crystal; symmetry; system; method; remark; result
clean Si-Co-Si trilayer-terminated CoSi2(111); -; "surface Co atom (bonded to 6 Si, and to S of the adsorbate; level with the adsorbate-free surface's top heavy atom) beside reacted SF6 (split into F3S (on Co) and 3 × F (on Si)), surface coverage 0.91 nm⁻²"; r²SCAN on r²SCAN+rVV10 geometries; other products may be lower; "Bader charge of Co (ground state) -0.70 e; Bader charge of Co (with the core hole, counting its charge) -0.53 e"
bare Co(0001); -; "surface Co atom (bonded to H and 9 Co, and to Si of the adsorbate; 0.1 Å above the adsorbate-free surface's top heavy atom; one of 6 alike) beside reacted trisilylamine (split into H8NSi3 (on Co) and H (on Co)), coverage 1.19 per nm²"; r²SCAN on r²SCAN+rVV10 geometries; other products may be lower; "Bader charge of Co (ground state) -0.11 e; Bader charge of Co (with the core hole, counting its charge) -0.16 e; local spin moment of Co (ground state) 1.44 μB; local spin moment of Co (with the core hole) 0.33 μB; range of the initial-state Co 2p3/2 shifts over the like atoms (highest less lowest) 0.06 eV"
vanadium nitride; P-6m2; vacancy-assisted cobalt migration, substitutional on the N site, paired with V_N; DFT-r2SCAN; -; "Bader charge of Co (in the lowest state) -1.06 e; magnetic moment of Co (in the lowest state) 0.13 μB; relaxation volume (in the lowest state) 8.9 Å³; shortest Co-N distance (in the lowest state) 1.95 Å; shortest Co-V distance (in the lowest state) 2.05 Å"
interstitial Co in borosilicate glass at 4 B : 15 Si; -; q = +2, ensemble mean over amorphous models, lowest-energy site in each; DFT-r2SCAN; the glass is a bond-switching model; "Bader charge of Co 1.42 e; net spin moment 3 μB"
Co/h-BN free-standing monolayer with a pentagon-heptagon grain boundary, tilt angle 21.8°, homoelemental B-B bonds (one Co atom); -; adsorption geometry, approach from the underside; r²SCAN+rVV10; -; "Bader charge of Co 0.21 e; Hirshfeld moment of Co 2.80 μB; net spin moment 3 μB; shortest Co-B distance 2.27 Å; shortest Co-N distance 2.30 Å"
dimolybdenum carbide; Pbcn; cobalt at the carbon position; DFT-r2SCAN; -; "Bader charge of Co -0.67 e; magnetic moment of Co 0.0 μB; relaxation volume 8.2 Å³; shortest Co-Mo distance 2.16 Å"
WSi2; I4/mmm; Co on W's site at the stacking fault on (110), with a shift of 1/4[1-11]; DFT-r2SCAN; -; "Bader charge of Co (on the site nearest the fault plane) -0.23 e; distance from Co to its nearest atom (on the site nearest the fault plane) 2.348 Å; Bader charge of Co (far from the fault) 0.01 e; distance from Co to its nearest atom (far from the fault) 2.584 Å; relaxation volume (far from the fault) -2.8 Å³"
clean RuAl(110); -; Co atom (bonded to 7 C, and to 2 Al of the surface) of intact adsorbed CoCp(CO)2, surface coverage 1.00 nm⁻²; r²SCAN on r²SCAN+rVV10 geometries; -; "Bader charge of Co (ground state) 0.25 e; Bader charge of Co (with the core hole, counting its charge) 0.22 e; adsorbate's gain of Bader electrons with the core hole (which overstates the charge transfer) 0.92"
isolated Co atom on substrate-free 1H-MoTe2 single layer with a through-thickness Te divacancy, one Te atom missing from each face at the same lateral site; -; at the site where it adsorbs; r²SCAN+rVV10; -; "Bader charge of Co 0.15 e; Hirshfeld moment of Co 2.04 μB; net spin moment 3 μB; shortest Co-Mo distance 2.52 Å"
ditungsten carbide; P-31m; migration of the cobalt interstitial; DFT-r2SCAN; -; "Bader charge of Co (at the transition state) -0.25 e; magnetic moment of Co (at the transition state) 0.0 μB; relaxation volume (at the transition state) 13.2 Å³; shortest Co-C distance (at the transition state) 2.10 Å; shortest Co-W distance (at the transition state) 2.19 Å"
interstitial Co in amorphous HfO2; -; q = +3, ensemble mean over amorphous models, lowest-energy site in each; DFT-r2SCAN; a learned potential made the glass; "Bader charge of Co 1.52 e; net spin moment 1.5 μB"
WC; P-6m2; Co migration by the interstitial mechanism; DFT-r2SCAN; -; "Bader charge of Co (at the transition state) -0.21 e; magnetic moment of Co (at the transition state) 0.76 μB; relaxation volume (at the transition state) 12.8 Å³; shortest Co-C distance (at the transition state) 1.90 Å; shortest Co-W distance (at the transition state) 2.23 Å"
clean C54-TiSi2(001); -; Co atom (bonded to H and 2 C, and to 2 Si and Ti of the surface) of intact adsorbed CoCp2, surface coverage 0.64 nm⁻²; r²SCAN on r²SCAN+rVV10 geometries; "the thin slab distorts; the surface is metastable, as it has a lower form; partly dissociated, with a bond stretched by over 18%"; "Bader charge of Co (ground state) -0.39 e; Bader charge of Co (with the core hole, counting its charge) -0.27 e; adsorbate's gain of Bader electrons with the core hole (which overstates the charge transfer) 0.85"
one Co atom on free-standing monolayer 1H-WSe2 with O in place of one Se of the upper face; -; where it lands from below; r²SCAN+rVV10; -; "Bader charge of Co 0.35 e; Hirshfeld moment of Co 1.19 μB; net spin moment 1 μB; shortest Co-Se distance 2.21 Å; shortest Co-W distance 2.57 Å"
W; Im-3m; Co migration by the vacancy mechanism, on W's site, paired with a vacancy of W; DFT-r2SCAN; -; "Bader charge of Co (in the lowest state) -0.12 e; magnetic moment of Co (in the lowest state) 1.80 μB; relaxation volume (in the lowest state) -8.4 Å³; shortest Co-W distance (in the lowest state) 2.71 Å"
tantalum hemicarbide; P-3m1; migration of the cobalt interstitial; DFT-r2SCAN; -; "Bader charge of Co (at the transition state) -0.72 e; magnetic moment of Co (at the transition state) 0.0 μB; relaxation volume (at the transition state) 15.8 Å³; shortest Co-C distance (at the transition state) 1.85 Å; shortest Co-Ta distance (at the transition state) 2.08 Å"
interstitial Co in amorphous Al2O3; -; q = -1, ensemble mean over amorphous models, lowest-energy site in each; DFT-r2SCAN; a learned potential made the glass; "Bader charge of Co -0.47 e; net spin moment 2 μB"
titanium diboride; P6/mmm; cobalt interstitial; DFT-r2SCAN; -; "Bader charge of Co -0.39 e; magnetic moment of Co 0.0 μB; relaxation volume 15.5 Å³; shortest Co-Ti distance 1.89 Å; shortest Co-B distance 1.90 Å"
Ir(111), with a quarter layer of O in fcc hollows (2×2); -; Co atom (bonded to 7 C, and to 2 Ir of the surface) of intact adsorbed CoCp(CO)2, coverage 0.98 per nm²; r²SCAN on r²SCAN+rVV10 geometries; "partly dissociated, with a bond stretched by over 18%; at best metastable, as a reacted form is lower; a bond of the surface opens"; "Bader charge of Co (ground state) 0.59 e; Bader charge of Co (with the core hole, counting its charge) 0.44 e; adsorbate's gain of Bader electrons with the core hole (which overstates the charge transfer) 1.02"